DFT results

Task: estimate the DFT-LDA result for Sb incorporated on the Se sublattice (Sb_Se) (site 2 of 4) in Mg₃Cd₃S₂Se₄ in #8 (on 1 of 12 sublattice sites).
Answer: calculated width of the largest electronic gap close to EF 0.550 eV and calculated HOMO-LUMO gap 0.000 eV

Q: What does HISS give for Ge incorporated on the C sublattice (Ge_C) (next to 3 V and 3 Zr) in Zr₃V₂C₅ in #12 (on 1 of 15 sublattice sites)?
A: The density of states N(E) averaged over approximately EF ± 0.4 eV is 0.152 states/eV per atom.